DFT results

crystal & space group & case & theory & result \\
\hline
Ag$_{3}$GeS$_{4}$ & Pmn2$_{1}$ & +1% uniaxial strain along [001] & r2SCAN & density of electronic states g(E) within roughly 0.4 eV on either side of the Fermi level 0.588 states/eV per atom; ΔE vs. the undeformed cell 0.394 meV atom⁻¹; axial stress under uniaxial loading (tensile positive) 0.596 GPa \\
Ca$_{3}$PdCu & P2$_{1}$/m & - & v2-sregTM & density of electronic states g(E) within roughly 0.2 eV on either side of the Fermi level 0.484 states/eV per atom \\